Simulation summary

1. a-HfO2 (6.7 OH/nm²), reaction [C6H4N3]* + Hf(NMe2)4 → NMe2* + [C6H4N3]Hf(NMe2)3* (Hf(NMe2)4 = tetrakis(dimethylamido)hafnium) at a full inhibitor layer of benzotriazole (bound by benzotriazole + OH* → C6H4N3* + H2O; 4.2 per nm²), 10 Pa gas pressure, 1.19 nm² cell: transition-state theory on ωB97M-V//r2SCAN+rVV10 (remark: not checked against measurements; from a constrained structure, not a true saddle; one patch of a glass that a learned potential made; with estimated vibrations) log10 of the rate constant from the adsorbed state in s⁻¹ at 250 °C -16.8
2. a-SiO2 (4.1 OH/nm²), reaction O-H* + RuO4 → O-RuO3(OH)* at a full inhibitor layer of (dimethylamino)dimethyl(octyl)silane (bound by SiMe2(nOct)(NMe2) + H* → SiC10H23* + C2H7N; 2.8 per nm²), 10 Pa gas pressure, 1.45 nm² cell: transition-state theory on rev-vdW-DF2//r2SCAN+rVV10 (remark: not checked against measurements; an unconfirmed saddle; one patch of a glass that a learned potential made; the slab has a lower form; with estimated vibrations) log10 of the rate constant from the adsorbed state in s⁻¹ at 250 °C -6.4
3. clean (111) surface of copper, reaction Si2Cl6 → Si(SiCl3)Cl2* + Cl* at a full inhibitor layer of aniline (bound by aniline → C6H6N* + ½ H2; 5.4 per nm²), 10 Pa gas pressure, 1.48 nm² cell: transition-state theory on rev-vdW-DF2//r2SCAN+rVV10 (remark: not checked against measurements; a surface atom is drawn up, over an unknown barrier; from a constrained structure, not a true saddle; its electronic state is in doubt; with estimated vibrations) log10 of the rate constant from the adsorbed state in s⁻¹ at 400 °C -8.8
4. clean (110) surface of tungsten, reaction MoO2Cl2 → MoO2Cl* + Cl* at a full inhibitor layer of butanethiol (bound by BuSH → C4H9S* + ½ H2; 6.1 per nm²), 10 Pa gas pressure, 1.48 nm² cell: transition-state theory on rev-vdW-DF2//r2SCAN+rVV10 (remark: not checked against measurements; from a constrained structure, not a true saddle; the adsorbed precursor is ionized, so this holds only at about one per cell; the inhibitors move aside, over an unknown barrier; the top may be a constrained point on the way into the layer; with estimated vibrations) log10 of the rate constant from the adsorbed state in s⁻¹ at 400 °C -9.2